BaCaHN [P63mc] by PBEsol (remark: without LO-TO splitting) → top optical phonon 1031 cm-1
tellurium dioxide [Ima2], +3% shear strain between [001] and [100] by r²SCAN → mean distance to the nearest neighbour 1.883 Å, shortest distance from O to its first shell of neighbours 1.857 Å, longest distance from O to its first shell of neighbours 2.134 Å